DFT results

ordered Ba0.5Sr0.5Sn2 (P2/m) by LDA (remark: doubtful: it includes the strain energy of another functional's geometry) -> E_form -0.61 eV atom⁻¹
Sn2PtSrGe (I4mm), same cell size and shape as SrNiSn2Ge by GGA-PBEsol -> C33 153.8 GPa, C44 37.14 GPa, Poisson's ratio (Voigt–Reuss–Hill average) 0.351, longitudinal sound speed in the polycrystalline material 4.137 km s⁻¹, transverse sound velocity v_t of the polycrystalline aggregate 1.983 km s⁻¹, Debye temperature from elastic constants 236.6 K
W5Mo2 (R-3m) by OFR2 -> DOS within ~0.2 eV of E_F 0.492 states/eV per atom
C9H11NO3 (P1), at 1 GPa by rVV10 -> d_max from N to its first coordination shell 1.030 Å, dilatation ΔV/V -5.581 %
chalcopyrite AgGaS2 (I-42d), +1% uniaxial strain along [100] by MACE-MPA-0+D3(BJ) (machine-learned potential) -> strain energy 0.183 meV/atom, axial stress under uniaxial loading (tensile positive) 0.279 GPa
Pd5MnCd4 (P4/mmm), ferromagnetic configuration by LDA -> total magnetic moment per atom 0.43 μB per atom
Ni3Fe2Mn2 (R3m), 10 GPa by PET-OMat-S (machine-learned potential) -> volume per atom 10.2 Å³ per atom
ordered CeCoSn0.5Ge0.5H (P4mm) by GGA-PBEsol -> DOS within ~0.2 eV of E_F 1.884 states/eV per atom
Pd7Fe2Mn5 (P4/mmm) by r²SCAN (remark: not the ground state) -> total magnetic moment per atom 2.14 μB per atom
FeCr3V2 (R-3m) by MACE-MPA-0 (machine-learned potential) -> bulk modulus 189 GPa
TiMnSb2 (P-3m1) by r²SCAN -> calculated density 6.585 g/cc, mean nearest-neighbour distance 2.786 Å, length of lattice vector a 3.999 Å, cell length c 6.307 Å, ⟨d⟩ from the Ti site to its 8 NNs 2.900 Å
PbH3Cl (Cmc21) by LDA -> hole conductivity effective mass (directional harmonic mean) 1.648 mₑ